Al₄Ru₅Mo (space group #123) by revTPSS -> N(E) within ~0.2 eV of EF 0.743 states/eV per atom
AlMgB₄ (space group #71) by r²SCAN+D3(BJ) -> N(E) within ~0.2 eV of EF 0.120 states/eV per atom
Cu2PbTe3 (space group Imm2) by DFT-LDA -> N(E) within ~0.2 eV of EF 0.458 states/eV per atom
MoRbTeO₆ (space group #149), +1% uniaxial deformation along [0001] by OFR2 -> N(E) within ~0.2 eV of EF 0.197 states/eV per atom